When a (012) slab of Ca2FeIrO6 double perovskite is calculated with r2SCAN (remark: may be polar), the surface energy γ is 1.4 J/m^2.
We ran r2SCAN on the (310) surface of Ta3Al [Pm-3n] and found that its surface energy γ is 2.5 J/m^2.